Calculated properties

Sn4Cu4Ho3 in C2/m; r2SCAN; ε_1 at 633 nm 6.4; imaginary dielectric function ε_2(633 nm) 18
Cu3GeO4 in I-42m; r2SCAN+U; ε_1 at 633 nm 2.5; imaginary dielectric function ε_2(633 nm) 1.2
DySb in Pm-3m; r2SCAN+rVV10; ε_1 at 633 nm 6.2; imaginary dielectric function ε_2(633 nm) 5.7
Zn8Pd4Ba in I4/mmm; r2SCAN; ε_1 at 633 nm -9.3; imaginary dielectric function ε_2(633 nm) 13
TaHfCAs in P-6m2; r2SCAN; ε_1 at 633 nm -1.4; imaginary dielectric function ε_2(633 nm) 21
LaHfAs2 in R-3m; r2SCAN; ε_1 at 633 nm 9.0; imaginary dielectric function ε_2(633 nm) 7.6
ScTe5 in Cm; r2SCAN+rVV10; ε_1 at 633 nm 9.3; imaginary dielectric function ε_2(633 nm) 20
Sn4GaCu3Sr2 in P-4m2; r2SCAN; ε_1 at 633 nm 1.9; imaginary dielectric function ε_2(633 nm) 17